bare ruthenium(0001), reaction C12H28NSi* → CH2* + C11H26NSi* at a full inhibitor layer of (dimethylamino)dimethyl(octyl)silane (bound by SiMe2(nOct)(NMe2) → SiC12H28N* + ½ H2; 1.9 per nm²), 1.57 nm² cell by RPBE//r2SCAN+rVV10 (remark: r2SCAN+rVV10 missed its lab check on layers' densities and losses; some of the layer's molecules broke further as it was packed; the products may lie far above their lowest places; the reference surface relaxed to a lower form) → reaction energy to the adsorbed products 0.14 eV
a-HfO2 with a surface OH coverage of 6.7 per nm², reaction O-H* + HfCp(OMe)3 → O-Hf(OMe)3* + CpH (HfCp(OMe)3 = (cyclopentadienyl)trimethoxohafnium) at a full inhibitor layer of butanethiol (bound by BuSH + OH* → C4H9S* + H2O; 3.3 per nm²), 1.19 nm² cell by ωB97M-V//r2SCAN+rVV10 (remark: not checked against measurements; one patch of a glass that a learned potential made) → transition-state energy referenced to the reactants at infinite separation 0.84 eV, activation barrier from the adsorbed state 1.68 eV, change in transition-state energy due to the inhibitor (inhibited − uninhibited, most favorable site on each) 2.36 eV, energy of the adsorbed products relative to the separated reactants 0.11 eV, net reaction energy with reactants and products at infinite separation 0.81 eV
a-SiO2 with a surface OH coverage of 4.1 per nm², reaction Ir(MeCp)(chd) → Ir(MeCp)* + chd (Ir(MeCp)(chd) = (1,3-cyclohexadiene)(methylcyclopentadienyl)iridium), 1.45 nm² cell, gas at 10 Pa by transition-state theory on r2SCAN+rVV10 (remark: this method missed its lab check on sticking probabilities; one patch of a glass that a learned potential made; the products lie above the transition state; the slab has a lower form; with estimated vibrations) → log10 of the attempt frequency for reaction from the adsorbed state in s⁻¹ at 250 °C 11.9, base-10 logarithm of the unimolecular rate constant from the adsorbed state in s⁻¹ at 250 °C -8.3
bare tungsten(110), MoCl5 adsorbed on a full inhibitor layer of aniline (bound by aniline → C6H6N* + ½ H2; 2.7 per nm²), less one molecule per cell,, 1.48 nm² cell, gas at 10 Pa by transition-state theory on r2SCAN+rVV10 (remark: not checked against measurements; with estimated vibrations) → log10 of the equilibrium fractional coverage by the intact molecule at 400 °C, ignoring reactions 0.0
bare TiN(100) surface, reaction [C6H6N]* + Mo(cht)(CO)3 → [C6H6N]Mo(cht)(CO)2* + CO (Mo(cht)(CO)3 = tricarbonyl(cycloheptatriene)molybdenum) at a full inhibitor layer of aniline (bound by aniline → C6H6N* + ½ H2; 4.5 per nm²), 1.78 nm² cell, gas at 10 Pa by transition-state theory on r2SCAN+rVV10 (remark: not checked against measurements; from a constrained structure, not a true saddle; the final products' energy is unknown; with estimated vibrations) → log10 of the net turnover frequency in s⁻¹ at 150 °C, neglecting competing reactions -57.5, log10 of the net turnover frequency in s⁻¹ at 250 °C, neglecting competing reactions -47.1, log10 of the net turnover frequency in s⁻¹ at 350 °C, neglecting competing reactions -40.0
bare copper(100), reaction Ru(EtCp)2 → Ru(EtCp)* + EtCp* (Ru(EtCp)2 = bis(ethylcyclopentadienyl)ruthenium), 1.01 nm² cell by RPBE//r2SCAN+rVV10 (remark: r2SCAN+rVV10 missed its lab check on barriers) → transition-state energy referenced to the reactants at infinite separation 3.25 eV